Simulation summary

α-cristobalite SiO2(101) with a single-silanol density of 4.9 nm⁻², band of the symmetric C-H stretch of CH3 bonded to two Al (one mode per cell) at the reacting site after the step O-SiMe3* + Al2Me6 → O-Al2Me5* + SiMe4 (earlier: SiMe3(NMe2) binds at O-H and loses NMe2 as HNMe2), cell area 1.6 nm²
functional: rev-vdW-DF2
remark: the product may have lower forms
average bond length for the stretching mode: 1.105 Å